Calculated properties

Within optB88-vdW//rev-vdW-DF2, the cubic PdAl(110) surface (No. 198) (outer planes as cut: AlPd/Pd/Pd/AlPd at depths of 0.0/0.7/1.0/1.7 Å) (remark: not checked against measurements) is found to have a surface formation energy (at mid-range chemical potentials) of 1.82 J m⁻². Within LDA on r2SCAN+rVV10 geometries, an unsupported 8-cation-layer ZrO2 (011) slab cleaved from the antipolar Pbca phase (indices in the a, b, c = 10.1, 5.3, 5.1 Å setting, adsorbate-free) (remark: not checked against measurements) is found to have a surface formation energy (mean of both faces) of 1.89 J m⁻², an E − E(bulk monoclinic P21/c) of 569.7 meV per cation, a relative energy of the parent bulk polymorph, referenced to bulk monoclinic P21/c of 26.4 meV per cation and an unsigned vacuum potential jump ΔV_vac between opposite faces of 0.01 eV. Within one-shot HSE06 on r2SCAN+rVV10 orbitals and geometries, an unsupported (010) nanosheet comprising 6 cationic layers of m-HfO2 (P21/c) (F substituted for O at 2 F per O, 1 O replaced per 26 Å² on each face) (remark: not checked against measurements) is found to have a surface formation energy (mean of both faces, relative to the crystal and free HF and H2O at 0 K) of 0.26 J m⁻², an excess energy over the bulk monoclinic (P21/c) polymorph and free HF and H2O molecules at 0 K of 69.8 meV per cation, an E_sub per substitution of 2 F for one O on the pristine slab, using HF and producing H2O (negative when energetically favoured) of -1.937 eV and an ionisation energy change ΔIE from the bare film (bulk band-edge reference, two-face average) of 0.05 eV. Within r2SCAN on r2SCAN+rVV10 geometries, a free-standing (100) film of 6 cation layers cut from rutile (P42/mnm) TiO2 (2×2 cell, with 1 NH3 taken up on each face per 54 Å² cell) (remark: not checked against measurements) is found to have a surface formation energy (mean of both faces, relative to the crystal and free NH3 at 0 K) of 0.54 J m⁻² and a ΔE per adsorbed NH3 with respect to the clean film (negative when adsorption is favored) of -1.278 eV.